DFT results

According to HISS, a-In-Zn-O (In:Zn = 1:5) containing an Cl_i defect (remark: a learned potential made the glass; not checked against measurements; a lower hop is often missed; one hop doesn't show how mobile it is) has a standard deviation over sites of the lowest single-hop barrier for Cl migration, charge -1 of 0.50 eV.

At the r²SCAN level, AlP (F-43m) with S on 3.12% of the P sites (7.6×10²⁰ cm⁻³) (periodic array of neutral dopants, at the undoped r2SCAN lattice, no spin-orbit coupling) (remark: not checked against measurements) shows a Fermi level position above the CBM (pristine host, same electron density, compensating jellium) of 0.353 eV.